Simulation summary

Formula	Method	Remark	Standard deviation among sites of the thermodynamic charge transition level (+2/0) [eV]	std. dev. of ε(+2/0) across sites, each charge state taken after any hop to lower energy [eV]	SD over sites of the +2/0 charge transition level, without a site change between charge states [eV]
an O vacancy in amorphous InGaZnO4	DFT (r2SCAN)	a learned potential made the glass; not checked against measurements; the RPA puts such levels lower in energy; some of its traps are shallow in r2SCAN, and may ionise in a larger cell	0.31	0.32	0.32